Computed values

MgGa2Te3Se (P1) by r2SCAN+rVV10 => distance to the next valence band 0.02 eV
GeVO2 (C2/m, No. 12) by r2SCAN+U => elastic constant (C11) 182 GPa, elastic constant (C12) 70.6 GPa, elastic constant (C13) 84.7 GPa, elastic constant (C22) 254 GPa, elastic constant (C23) 61.7 GPa, elastic constant (C33) 362 GPa
LaPtGaSi (Cmcm, No. 63) by r2SCAN => absorption of a small sphere in water (400 to 700 nm) 19 μm²/μm³, absorption of a small sphere in water (700 to 1350 nm) 6.9 μm²/μm³
CuAu5 (P-62m) by r2SCAN => field gradient Vzz (Cu) -0.41 ×10²¹ V/m², field gradient's asymmetry (Cu) 0.00, quadrupole coupling size (Cu) 2.18 MHz, highest NQR line (Cu) 1.09 MHz
V7Sn (I4/mmm) by r2SCAN => wavelength (dip in reflectance) 480 nm, reflectance (dip in reflectance) 50 %
Sr3CaAl8 (P3m1, No. 156) by r2SCAN => nearest neighbours (Al–Al) 2.87 Å, nearest neighbours (Ca–Al) 3.36 Å, nearest neighbours (Sr–Al) 3.37 Å
cubic Laves phase PrNi2 by r2SCAN => absorption of a small sphere in water (400 to 700 nm) 11 μm²/μm³, absorption of a small sphere in water (700 to 1350 nm) 3.9 μm²/μm³
Sc3Mg3Pd2Pt (P-62m, No. 189) by r2SCAN => field gradient Vzz (Sc) 0.58 ×10²¹ V/m², field gradient's asymmetry (Sc) 0.93, quadrupole coupling size (Sc) 3.10 MHz, highest NQR line (Sc) 0.603 MHz, field gradient Vzz (Mg) 0.73 ×10²¹ V/m², field gradient's asymmetry (Mg) 0.22
alpha-Dy2S3 by r2SCAN => mean Bader basin volume (Dy) 15.4 Å³, mean Bader basin volume (S) 25.5 Å³
CaLaCrSnO6 (Pc, No. 7) by r2SCAN+U shifted to the HSE06 gap => refractive index at long wavelengths 2.02, electronic permittivity 4.09, refractive index at 589 nm 2.06, birefringence at long wavelengths 0.015, birefringence at 589 nm 0.015, Abbe number 37
Ba2PtGa (P21/m) by r2SCAN => unscreened plasma energy of free electrons 2.95 eV, least unscreened plasma energy over polarisations 1.82 eV, lowest plasmon 8.60 eV, plasmonic quality −ε1/ε2 at 633 nm 0.16, sunlight absorbed by an opaque piece 49 %, daylight through a 10 nm film 37 %
Pd6Cu5Ge (Immm, No. 71) by r2SCAN => plasma frequency 4.86 eV, rms Fermi velocity 7.25 ×10⁵ m/s, resistivity times mean free path 15.8 ×10⁻¹⁶ Ω m², lowest plasma frequency 4.67 eV, highest plasma frequency 4.98 eV, resistivity times mean free path along best axis 15.3 ×10⁻¹⁶ Ω m²
TiCo2Ir (P4/mmm, No. 123) by r2SCAN => log moment slope with log volume 1.17, hydrostatic bulk modulus 212 GPa
Mn3Si (Pm-3n) by r2SCAN => formation energy -0.17 eV per atom [measured: Mn3Si (Fm-3m): formation enthalpy -137 kJ/mol (298 K)]
alpha-AlF3 (R-3c, No. 167) by r2SCAN => field gradient Vzz (Al) -0.085 ×10²¹ V/m², field gradient's asymmetry (Al) 0.00, quadrupole coupling size (Al) 0.300 MHz, highest NQR line (Al) 0.090 MHz, field gradient Vzz (F) 11.9 ×10²¹ V/m², field gradient's asymmetry (F) 0.12
K2YNpO6 (Fm-3m, No. 225) by HSE06 => computed band gap 3.10 eV
Pd15PtBi4 (P4/mmm, No. 123) by r2SCAN => plasma frequency 2.28 eV, rms Fermi velocity 2.99 ×10⁵ m/s, resistivity times mean free path 30.8 ×10⁻¹⁶ Ω m², lowest plasma frequency 1.69 eV, highest plasma frequency 2.52 eV, resistivity times mean free path along best axis 25.1 ×10⁻¹⁶ Ω m²
Sr2Pd3In5 (Cmc21) by r2SCAN => volume 23.3 Å³ per atom
ScAg3In (Cmcm, No. 63) by r2SCAN => nearest neighbours (Ag–Ag) 2.83 Å, nearest neighbours (Sc–Ag) 2.89 Å, nearest neighbours (Ag–In) 2.91 Å
Rb3MnH6 (Fm-3m, No. 225) by r2SCAN => quadrupole coupling size (H) 0.063 MHz, highest NQR line (H) 0.048 MHz
KEuSiSe4 (P21/m, No. 11) by r2SCAN+rVV10 => net magnetic moment 0.00 μB per atom
Ag3F4 (I4/mmm, No. 139) by r2SCAN => plasma frequency 2.41 eV, rms Fermi velocity 2.39 ×10⁵ m/s, resistivity times mean free path 22.8 ×10⁻¹⁶ Ω m², lowest plasma frequency 2.38 eV, highest plasma frequency 2.46 eV, resistivity times mean free path along best axis 21.9 ×10⁻¹⁶ Ω m²
La2PdPtZn (P21/m, No. 11) by r2SCAN => field gradient Vzz (Pd) 9.27 ×10²¹ V/m², field gradient's asymmetry (Pd) 0.92, quadrupole coupling size (Pd) 148 MHz, highest NQR line (Pd) 39.6 MHz, field gradient Vzz (Zn) -3.01 ×10²¹ V/m², field gradient's asymmetry (Zn) 0.02
Ho6FeBi2 (P-62m, No. 189) by r2SCAN+rVV10 => site moments without 4f moments (Fe) 2.57 μB